Relaxed structures from a DFT study of an O vacancy near the interface of orthorhombic HfO2(100) on amorphous SiO2

They can include metastable forms and reference structures, such as a clean host or a free molecule. Learned potentials proposed many of the starting structures, and made any amorphous part.

A periodic cell (Hf100O347Si74, charge +1, net moment 1 μB), relaxed in HSE06:
521
Lattice="11.312 11.2991 0 -11.2096 11.2991 0 0 0 25.829" pbc="T T T"
O -1.607 7.968 0.015
O -0.102 10.224 0.039
O -1.578 19.263 0.021
O -0.049 21.506 0.038
O 2.881 6.01 0.103
O -6.325 7.643 0.22
O 4.931 7.667 0.208
O -4.513 12.383 0.173
O 6.767 12.381 0.153
O 2.919 17.307 0.165
O 0.352 6.765 0.322
O -4.021 8.839 0.264
O 7.231 8.848 0.275
O -1.954 13.214 0.309
O 9.326 13.207 0.297
O 0.381 18.057 0.325
O -8.818 10.909 0.374
O 2.437 10.919 0.39
O 4.918 15.444 0.426
O -6.352 15.447 0.498
Hf -2.174 4.113 0.95
Hf -8.812 13.102 0.929
Hf 2.446 13.138 0.942
Hf 1.112 4.97 0.955
Hf -2.145 15.418 0.97
Hf 1.132 16.252 0.951
Hf -7.718 9.277 1.071
Hf 3.54 9.301 1.083
Hf -0.002 8.573 1.185
Hf 0.035 19.86 1.195
Hf 4.597 5.918 1.266
Hf -4.456 10.674 1.26
Hf 6.799 10.69 1.259
Hf 4.668 17.172 1.285
Hf -3.061 7.373 1.399
Hf -0.795 11.91 1.434
Hf 10.469 11.893 1.424
Hf -5.331 14.082 1.393
Hf 5.932 14.092 1.354
Hf -3.029 18.673 1.41
O -0.383 3.703 1.847
O -2.505 10.703 1.753
O 8.749 10.7 1.755
O -7.001 12.91 1.811
O 4.27 12.902 1.784
O -4.706 6.187 1.879
O 1.863 8.409 1.904
O -0.353 15.003 1.857
O -4.682 17.486 1.912
O 1.9 19.727 1.897
O 0.929 1.077 2.442
O 2.002 3.354 2.446
O -5.946 10.049 2.401
O 5.305 10.041 2.397
O 7.724 14.617 2.423
O 2.059 14.694 2.43
O 0.985 12.395 2.454
O -3.561 14.63 2.466
O 3.138 5.548 2.567
O -2.401 5.588 2.575
O 4.153 7.843 2.647
O -7.112 7.875 2.637
O -1.364 7.898 2.552
O -2.37 16.89 2.583
O -1.334 19.197 2.559
O -0.263 10.188 2.668
O -4.753 12.309 2.738
O 6.506 12.307 2.724
O 3.267 16.864 2.661
O -0.222 21.479 2.672
O 0.767 17.419 2.948
O 0.724 6.111 2.954
O -3.774 8.634 2.984
O 7.471 8.628 3.002
O -8.245 10.688 3.019
O 3.013 10.68 3.016
O 5.347 15.292 3.035
O -1.501 1.614 3.108
O -1.454 12.921 3.117
O -5.942 15.277 3.137
Hf 0.222 2.817 3.61
Hf -4.226 5.088 3.638
Hf 2.408 7.283 3.612
Hf -6.62 11.792 3.607
Hf 4.633 11.811 3.593
Hf 0.309 14.138 3.61
Hf 2.466 18.59 3.608
Hf -2.013 9.648 3.703
Hf 9.236 9.655 3.71
Hf -4.197 16.4 3.67
Hf 3.353 4.014 3.898
Hf -5.625 8.54 3.949
Hf -0.994 6.273 4.012
Hf 5.628 8.56 3.958
Hf -10.003 10.825 3.973
Hf 1.256 10.841 3.973
Hf -3.295 13.101 4.033
Hf 7.962 13.103 4.018
Hf 3.472 15.356 4.01
Hf -0.949 17.573 4.013
O -0.96 4.221 4.523
O -5.453 6.491 4.478
O 5.77 6.485 4.519
O 1.261 8.755 4.492
O 8.065 11.05 4.53
O -3.176 11.05 4.523
O -7.681 13.283 4.487
O 3.535 13.264 4.46
O -0.923 15.517 4.525
O 1.305 20.047 4.506
O 0.521 1.272 5.015
O -1.706 8.06 5.047
O -6.203 10.296 5.01
O 5.049 10.322 5.012
O 0.554 12.588 5.023
O 2.907 5.711 5.089
O -4.003 14.863 5.113
O 7.328 14.854 5.055
O 2.791 17.102 5.112
O -1.685 19.371 5.051
O 1.668 3.531 5.196
O -2.813 5.799 5.203
O -7.328 8.043 5.237
O 3.898 8.08 5.236
O -0.579 10.335 5.246
O 1.718 14.839 5.208
O -2.782 17.1 5.201
O -0.534 21.631 5.246
O -5.035 12.559 5.324
O 6.213 12.594 5.311
O 0.262 6.516 5.68
O -4.321 8.777 5.664
O 6.899 8.779 5.686
O -8.78 11.053 5.702
O 2.454 11.059 5.709
O 9.19 13.319 5.745
O 4.703 15.545 5.718
O 0.219 17.807 5.722
O -2.097 13.329 5.763
Hf 0.087 8.6 6.249
Hf -2.192 4.062 6.285
Hf 4.556 6.43 6.304
Hf -4.419 10.805 6.257
Hf 6.825 10.852 6.27
Hf -8.902 13.091 6.262
Hf 2.344 13.103 6.266
Hf -2.134 15.375 6.29
Hf 4.609 17.615 6.265
Hf 0.126 19.892 6.256
Hf 1.375 5.096 6.641
Hf -3.165 7.385 6.587
Hf -7.619 9.633 6.597
Hf 3.631 9.676 6.607
Hf -0.886 11.929 6.603
Hf 10.377 11.922 6.599
Hf 1.412 16.415 6.649
Hf -3.122 18.699 6.586
Hf -5.303 14.089 6.708
Hf 5.884 14.166 6.654
O -4.857 6.203 7.105
O 1.924 8.531 7.128
O -4.81 17.491 7.098
O 1.967 19.825 7.127
O -0.351 3.97 7.157
O -2.616 10.788 7.163
O 8.641 10.786 7.161
O 4.162 13.032 7.181
O -7.084 13.052 7.186
O -0.314 15.261 7.167
O 0.836 1.134 7.575
O 3.158 5.647 7.65
O -1.381 7.918 7.619
O -5.861 10.205 7.635
O 5.393 10.21 7.643
O 0.885 12.433 7.583
O -1.345 19.228 7.63
O -3.572 14.71 7.74
O 7.661 14.723 7.702
O 3.197 16.942 7.678
O -2.509 5.659 7.816
O -6.992 7.944 7.834
O 4.273 7.952 7.825
O -0.26 10.174 7.796
O -2.469 16.967 7.816
O -0.211 21.473 7.798
O 1.994 3.377 7.901
O 6.551 12.455 7.946
O 2.036 14.679 7.906
O -4.709 12.466 7.955
O 0.78 6.232 8.324
O -3.752 8.53 8.313
O 7.502 8.529 8.32
O -5.981 15.266 8.336
O 0.821 17.54 8.336
O -1.515 1.744 8.407
O -8.187 10.781 8.355
O 3.07 10.781 8.365
O -1.458 13.027 8.419
O 5.292 15.238 8.414
Hf 0.189 2.867 8.922
Hf -4.336 5.191 8.892
Hf 2.493 7.404 8.86
Hf -2.06 9.694 8.86
Hf 9.196 9.698 8.86
Hf -6.491 11.922 8.944
Hf 4.779 11.943 8.941
Hf 0.24 14.17 8.93
Hf -4.283 16.497 8.892
Hf 2.555 18.699 8.86
Hf -10.037 10.778 9.132
Hf 1.22 10.785 9.137
Hf -1.079 6.387 9.165
Hf -1.034 17.692 9.169
Hf 3.421 4.012 9.33
Hf -5.572 8.662 9.274
Hf 5.69 8.68 9.285
Hf 7.957 13.212 9.331
Hf 3.468 15.32 9.334
Hf -3.283 13.209 9.359
O 1.209 8.728 9.638
O 1.264 20.029 9.641
O -5.576 6.574 9.67
O 5.683 6.581 9.662
O -0.974 4.325 9.811
O -0.938 15.624 9.81
O -3.013 11.208 9.94
O 8.247 11.215 9.94
O -7.68 13.25 9.968
O 3.57 13.252 9.973
O 0.638 1.218 10.082
O 0.681 12.518 10.093
O 2.731 5.807 10.22
O -1.69 8.129 10.207
O -6.115 10.424 10.231
O 5.141 10.437 10.236
O 2.777 17.112 10.236
O -1.644 19.434 10.213
O -0.589 10.336 10.335
O -0.537 21.638 10.331
O -2.871 5.945 10.369
O -3.937 14.999 10.389
O 7.331 14.997 10.385
O -2.828 17.249 10.372
O -7.384 8.163 10.502
O 3.873 8.166 10.492
O 1.613 3.526 10.59
O -5.042 12.741 10.597
O 6.214 12.75 10.592
O 1.652 14.829 10.596
O -4.278 8.917 10.935
O 6.977 8.923 10.939
O 0.015 6.538 10.991
O -6.556 15.589 11.004
O 4.691 15.591 11.03
O 0.054 17.837 10.997
O -2.146 2.197 11.129
O -8.996 10.814 11.091
O 2.254 10.814 11.095
O -2.098 13.496 11.14
Hf 4.447 6.383 11.406
Hf 0.13 8.63 11.418
Hf 4.498 17.679 11.416
Hf 0.179 19.931 11.416
Hf -2.249 4.256 11.472
Hf -9.041 12.844 11.489
Hf 2.218 12.848 11.493
Hf -2.201 15.562 11.477
Hf -4.547 10.918 11.648
Hf 6.71 10.93 11.648
Hf -1.251 11.702 11.662
Hf 10.002 11.704 11.653
Hf 1.236 5.246 11.829
Hf -3.051 7.529 11.815
Hf 1.288 16.553 11.834
Hf -3.002 18.834 11.821
O -4.895 6.337 12.132
Hf -5.313 14.335 12.084
Hf 5.945 14.34 12.085
O -4.848 17.639 12.128
O 1.827 8.209 12.266
Hf -7.916 9.466 12.284
Hf 3.343 9.476 12.288
O 1.874 19.504 12.266
O -0.439 3.975 12.487
O -0.391 15.278 12.487
O 0.291 1.476 12.583
O -2.819 11.046 12.562
O 8.44 11.045 12.562
O 0.339 12.777 12.593
O 3.015 5.787 12.794
O 3.066 17.087 12.806
O -1.388 8.154 12.855
O -0.296 10.28 12.906
O -7.738 12.298 12.927
O 3.52 12.288 12.927
O -1.338 19.456 12.859
O -0.244 21.582 12.901
O -2.496 5.783 12.954
O -6.089 10.354 13.048
O -2.451 17.086 12.957
O -6.65 7.718 13.13
O 4.606 7.72 13.123
O 5.175 10.353 13.053
O -5.126 12.558 13.099
O 6.133 12.559 13.094
O 1.897 3.271 13.233
O 1.947 14.569 13.235
O -3.751 15.09 13.192
O 7.511 15.089 13.192
Si 0.286 2.861 13.391
Si 0.334 14.167 13.393
Si -5.17 7.203 13.543
Si 6.084 7.204 13.54
O -3.983 8.243 13.513
O 7.273 8.242 13.517
O -6.677 14.712 13.541
O 4.584 14.701 13.552
O 0.813 5.833 13.743
Si -6.425 11.807 13.75
Si 4.837 11.808 13.751
O 0.862 17.129 13.751
Si -0.945 9.249 13.995
Si -0.889 20.553 13.993
Si -3.456 5.137 14.116
O -8.536 9.839 14.149
Si -3.412 16.438 14.118
O 2.72 9.843 14.151
Si 2.29 6.109 14.287
Si 2.339 17.403 14.296
Si 3.166 3.498 14.352
Si 3.214 14.792 14.358
O -4.793 5.986 14.586
O -4.752 17.284 14.582
O -0.269 2.667 14.842
O 0.326 8.694 14.802
O -0.225 13.979 14.844
O 0.382 19.995 14.8
O 2.899 4.875 15.141
O -2.076 9.588 15.098
O 9.194 9.596 15.099
O 2.945 16.167 15.15
O 2.557 7.423 15.159
Si 1.895 8.906 15.156
O 2.611 18.718 15.163
Si 1.952 20.201 15.153
O -6.454 11.971 15.375
O 4.81 11.972 15.375
O -8.359 13.637 15.437
O 2.896 13.628 15.438
O -2.574 4.979 15.452
O -2.532 16.278 15.455
O 0.426 11.598 15.948
O -10.833 11.59 15.961
Si -0.245 1.756 16.176
Si -0.19 13.064 16.175
Si -7.121 13.122 16.336
Si 4.137 13.12 16.337
O -1.776 7.348 16.418
O -1.729 18.647 16.413
O -6.181 14.451 16.496
O 5.069 14.455 16.496
Si -2.071 8.936 16.598
O -1.739 12.862 16.584
O 9.516 12.857 16.576
Si -2.013 20.237 16.595
Si -1.878 5.765 16.698
O -9.437 9.511 16.669
O 1.813 9.52 16.671
Si -1.829 17.066 16.696
O -0.484 5.013 17.034
O -0.433 16.316 17.029
Si 0.577 10.462 17.118
Si 0.64 21.749 17.125
O 0.54 2.624 17.287
O 0.598 13.934 17.283
O -3.749 14.38 17.274
O 7.505 14.383 17.26
O -3.492 9.147 17.399
O 7.774 9.156 17.39
O -0.828 9.661 17.361
O -0.766 20.948 17.367
Si -5.205 14.89 17.708
Si 6.051 14.894 17.702
O -7.548 12.694 17.844
O 3.716 12.687 17.844
Si -2.556 13.474 17.829
Si 8.693 13.472 17.817
Si -0.225 3.802 18.092
O -2.666 5.567 18.076
Si -0.167 15.11 18.09
O -5.148 16.463 18.108
O 6.111 16.467 18.105
O -2.613 16.866 18.077
O -10.333 11.267 18.482
O 0.897 11.302 18.467
O -1.582 3.096 18.661
O -3.195 12.269 18.676
O 8.046 12.268 18.66
O -1.519 14.4 18.668
Si -4.209 8.909 18.863
Si 7.059 8.915 18.853
Si -3.96 5.808 18.969
O -5.682 14.066 19.01
O 5.577 14.071 19.005
Si -3.909 17.11 18.967
O 5.446 9.069 19.142
O 7.281 7.381 19.248
O -5.823 9.049 19.151
O 0.657 4.298 19.322
O -3.976 7.377 19.264
Si -6.979 13.158 19.308
Si 4.283 13.16 19.307
O 0.713 15.615 19.317
O 1.263 6.87 19.65
O 1.301 18.188 19.671
O -3.498 9.94 19.884
O 7.781 9.936 19.877
Si 0.328 10.921 19.93
Si 8.465 11.39 19.943
Si 0.378 22.227 19.941
O 0.548 9.343 20.01
O -1.22 11.236 20.029
O 10.043 11.271 19.994
Si -2.795 11.385 19.96
O -6.513 11.852 20.109
O 4.756 11.863 20.116
O 0.57 20.65 20.086
Si 1.143 5.414 20.346
O 3.319 13.968 20.347
O -3.829 5.061 20.387
O -8.202 8.711 20.386
O 3.072 8.689 20.374
O -7.934 13.964 20.359
O -3.777 16.373 20.391
Si 1.199 16.723 20.351
Si 1.534 8.208 20.523
Si -6.595 8.779 20.573
Si 4.676 8.785 20.562
Si 1.578 19.515 20.558
O 2.606 5.089 20.912
O 2.67 16.4 20.898
O 1.041 11.728 21.114
O -10.233 11.76 21.117
O 5.112 15.643 21.197
O -6.151 15.659 21.195
O -6.091 7.433 21.323
O 5.208 7.447 21.306
O -3.223 12.187 21.27
O 8.035 12.185 21.255
Si 3.55 3.901 21.405
Si 3.597 15.2 21.397
O 0.157 5.513 21.632
O 0.225 16.799 21.648
O -6.218 9.914 21.67
O 5.032 9.918 21.668
Si -6.536 11.484 21.687
Si 4.728 11.489 21.692
Si -4.648 15.926 21.67
Si 6.615 15.914 21.668
O 1.034 7.937 22.045
O 1.115 19.212 22.085
O -4 14.571 22.238
O 7.267 14.563 22.238
O -7.958 11.745 22.345
O 3.307 11.76 22.35
Si -3.986 12.978 22.411
Si 7.285 12.969 22.407
Si -9.529 11.961 22.536
Si 1.733 11.958 22.536
O -5.476 12.371 22.519
O 5.797 12.361 22.53
O -4.779 5.769 22.806
Si 0.429 6.621 22.787
O -4.73 17.077 22.812
Si 0.492 17.897 22.813
Si -5.812 7.017 22.863
Si 5.464 7.042 22.851
O 3.356 3.664 23.005
O 3.389 14.961 22.993
O 1.415 13.426 23.139
O 1.38 2.129 23.152
O 4.074 6.737 23.601
O -10.03 10.872 23.64
O 4.127 17.985 23.633
O -0.917 6.756 23.662
O -5.1 8.213 23.721
O 6.176 8.232 23.719
O 1.237 10.879 23.651
O -0.866 18.042 23.67
O 1.602 6.234 23.811
O -3.152 12.727 23.781
O 8.135 12.713 23.766
O 1.652 17.496 23.849
Si 2.507 2.841 24.113
Si 2.539 14.142 24.104
Si 2.808 6.975 24.609
Si 2.863 18.24 24.641
O -7.893 13.032 24.944
O 3.345 13.039 24.944
O 2.697 19.765 25.149
Si -1.108 6.425 25.25
O 2.636 8.488 25.151
Si -5.392 8.672 25.221
Si 5.869 8.695 25.215
Si -10.123 11.047 25.223
Si 1.139 11.066 25.232
Si -3.326 13.229 25.275
Si 7.958 13.225 25.257
Si -1.079 17.722 25.257
O 1.878 3.557 25.492
O -0.612 4.785 25.512
O 1.908 14.87 25.472
O -0.595 16.077 25.522
O -6.06 10.095 25.618
O 5.199 10.114 25.615
O 7.469 14.72 25.624
O 0.579 1.212 25.747
O -3.82 14.721 25.658
O -2.651 5.881 25.805
O 0.627 12.528 25.761
O -2.627 17.18 25.814
